| formula | space group | method | volume [Å³ per atom] |
|---|---|---|---|
| Ca2PtGa3 | Cm | r2SCAN | 20.6 |